{"formula": "CsNaO", "sg": "R3̄m", "xc": "r²SCAN+rVV10", "bulk modulus [GPa]": 21}